| Compound | Space group | Case | Theory | Remark | ΔE$_{f}$ [eV] |
|---|---|---|---|---|---|
| MnPd$_{5}$Bi | P4/mmm | V$_{Mn}^{0}$ center, 28-atom cell, from the pure elements | r²SCAN | doubtful: it includes the strain energy of another functional's geometry | 2.7 |
| Ca2RhPt3Sn4 | P-4m2 | neutral Sn vacancy (site 1 of 3), 30-atom cell, from the pure elements | PET-MAD-S 1.6 (machine-learned potential) | - | 1.7 |